The reaction [C2H3O2]* + Mo(CO)6 → [C2H3O2]Mo(CO)5* + CO at a full inhibitor layer of acetic acid (bound by AcOH + OH* → C2H3O2* + H2O; 3.4 per nm²) on OH-terminated amorphous SiO2 (4.1 OH nm⁻²) (A = 1.45 nm², P = 10 Pa) was studied in transition-state theory on ωB97M-V//r²SCAN+rVV10 (remark: not checked against measurements; from a constrained structure, not a true saddle; one patch of a glass that a learned potential made; the slab has a lower form; with estimated vibrations), where its base-10 logarithm of the per-site net rate in s⁻¹ at 150 °C, assuming no competing reactions equals -9.0, its base-10 logarithm of the per-site net rate in s⁻¹ at 250 °C, assuming no competing reactions equals -7.3 and its base-10 logarithm of the per-site net rate in s⁻¹ at 350 °C, assuming no competing reactions equals -6.1.